Computed values

formula; space group; method; volume [Å³/atom]
FeBiBa₂Se₅; Pnma; r2SCAN+rVV10; 30
SnTa₄C₂P; P-6m2; r2SCAN meta-GGA; 15
AuHf₃; Pm-3n; r2SCAN meta-GGA; 20
PtNiMnTa; Pmmm; r2SCAN meta-GGA; 14
Pt₄Mo; I4/m; r2SCAN meta-GGA; 15
Y2Ni4Ga3Al; P-4m2; r2SCAN meta-GGA; 16
AlGaAuZr; Pmmm; r2SCAN meta-GGA; 17
Sn₄Cu₃IrLa₂; P-4m2; r2SCAN meta-GGA; 22